CrRh$_{2}$, (10$\bar{1}$0) thin film, thickness ≈ 12 Å, Pt substituted for the outermost Rh by PBEsol => net magnetic moment 0.24 μB/atom
Ir2Co, (110) film, about 9 Å thick ({100} on the underlying cubic axes) by WC => net magnetic moment 0.34 μB/atom
PuRu$_{2}$Si$_{2}$ (I4/mmm), (100)-oriented surface, film 6.1 angstroms in thickness by LDA => net magnetic moment 1.03 μB/atom
MnAu$_{2}$Zn, (110) thin film, around 9 Å in thickness by GAM => net magnetic moment 1.12 μB/atom
InMnI$_{3}$, (110) thin film, roughly 8 angstroms thick, using the ordered phase's crystallographic axes, outermost iodine atoms replaced by bromine by r2SCAN => net magnetic moment 1.00 μB/atom
Mn$_{5}$Fe$_{2}$Ni$_{3}$ (P4/mmm), (110)-oriented surface, film 8.1 angstroms in thickness by r2SCAN => net magnetic moment 2.69 μB/atom
Cs2MgMnF6 (P4/mmm) by PBEsol+U => net magnetic moment 0.50 μB/atom
MnRuNiAl (F$\bar{4}$3m), (110)-oriented surface, film 4.1 angstroms in thickness by r2SCAN => net magnetic moment 1.06 μB/atom
Sc$_{6}$MnZnN$_{2}$ (R32) by MVS => net magnetic moment 0.46 μB/atom
Cd4FeOSe4 (I-4) by HSE06 => net magnetic moment 0.40 μB/atom
Fe$_{3}$Co$_{4}$Ge$_{2}$ (P$\bar{3}$m1), (0001)-oriented surface, film 14.8 angstroms in thickness by r2SCAN => net magnetic moment 1.62 μB/atom
α-Fe$_{2}$O$_{3}$, (11$\bar{2}$0)-oriented surface, film 7.0 angstroms in thickness by r2SCAN => net magnetic moment 1.73 μB/atom
MnCoPt2Ni2 (P2/m) by PBEsol+SOC => net magnetic moment 1.15 μB/atom
Ni$_{3}$Fe (P4/mmm), (110)-oriented surface, film 5.2 angstroms in thickness by BEEF-vdW => net magnetic moment 1.21 μB/atom
MnCoPd2Ni6 (C2) by PBEsol => net magnetic moment 0.95 μB/atom
Fe$_{2}$Ir$_{2}$O$_{7}$ (Fd$\bar{3}$m) by HSE06 (remark: not the ground state; doubtful) => net magnetic moment 0.73 μB/atom